First-principles data

Sb₃AsNb₄O₁₆ (P1, No. 1) by N12 => enthalpy of formation -2.11 eV per atom
Lu4Si3GeS4 (I-42m) by PBEsol => enthalpy of formation -1.33 eV per atom
HfSc₃Ti₄P₄ (I4mm, No. 107) by r²SCAN+SOC => enthalpy of formation -1.25 eV per atom
YSO (Cmce) by r²SCAN+rVV10 => enthalpy of formation -3.00 eV per atom
Ti₂AlC (R3m, No. 160) by optB88-vdW (remark: doubtful: it includes the strain energy of another functional's geometry) => enthalpy of formation -0.78 eV per atom
In₂Au₃Sb₅ (R3m, No. 160) by r2SCAN => enthalpy of formation 0.04 eV per atom
Sr2SI2 (P-3m1) by r²SCAN+D3(BJ) => enthalpy of formation -2.31 eV per atom
NiAgO₂ (P2/m, No. 10) by r2SCAN => enthalpy of formation -0.71 eV per atom
MgSbS (Pmn2₁, No. 31) by MACE-MPA-0 (machine-learned potential) => enthalpy of formation -0.60 eV per atom
In₅N₃As₂ (R3m, No. 160) by PBEsol => enthalpy of formation 0.13 eV per atom
Na2Zn2PAs (P-6m2) by vdW-DF3-opt1 => enthalpy of formation -0.41 eV per atom
Ta₅Al (Cmmm, No. 65) by PET-MAD-S 1.6 (machine-learned potential) => enthalpy of formation -0.11 eV per atom